Compound  Symmetry  Case  Method  Result
In2AlN3  P63mc  -  r2SCAN meta-GGA  electronic dielectric constant 6.43; frequency of the lowest Γ-point optical mode 54 1/cm; highest optical phonon frequency for q → 0 including the nonanalytic term 803 1/cm; mean polar phonon frequency 448 1/cm
ZrLaSbO₆  P312, no. 149  -  G0W0 with the Bethe-Salpeter equation (from r2SCAN)  calculated G0W0+BSE optical gap 5.37 eV; G0W0-BSE energy of the first direct exciton 5.40 eV; calculated exciton binding energy included in the optical gap 0.47 eV
ScBiSe₃  Pnma, no. 62  gap: HSE06, wavelength: 589, thickness: 500  r2SCAN+rVV10  calculated Kane energy EP of the lowest direct interband transition 0.14 eV
BeZn₃Te₄  I4̄2m, no. 121  -  MPB, on r2SCAN with the gap of HSE06  minimum wavelength for anomalous GVD in a waveguide 715 nm
CuGd₃O₆  P1̄, no. 2  -  r2SCANh  E_f -2.96 eV atom⁻¹
Cd11In  I41/amd  (101) surface  r2SCAN meta-GGA  E_surf 0.53 J/m2
GaPdCa  Pnma, no. 62  -  r2SCAN meta-GGA  volume 20.1 A^3/atom
Cu₂AgSbS₄  I4̄, no. 82  -  r2SCAN+rVV10  shear modulus 22 GPa; Young's modulus E 59 GPa